Computed values

the dissociation of adsorbed HI into adsorbed H and I on Ru(0001) was studied in optB88-vdW//rev-vdW-DF2 (remark: the same calculation in rev-vdW-DF2 missed its lab check; the path may rise further; only an estimate, as no saddle converged), where its forward barrier E<sub>a</sub>,fwd, referenced to the adsorbed reactant equals 0.00 eV and its energy of the activated complex relative to the reactant in the gas phase equals -0.76 eV. Within LDA, La/Ta co-doped tetragonal Hf<sub>0.5</sub>Zr<sub>0.5</sub>O<sub>2</sub> (P42/nmc) with 12.5% La and 12.5% Ta on the cation sites (0 GPa, Hf<sub>12</sub>Zr<sub>12</sub>La<sub>4</sub>Ta<sub>4</sub>O<sub>64</sub> quasirandom supercell, single configuration) (remark: the same calculation in r2SCAN+rVV10 missed its lab check; the polar phase is strongly distorted; the tetragonal cell is distorted, and is tetragonal only on average) is found to have an energy referenced to the polar Pca21 structure of -37.3 meV per formula unit.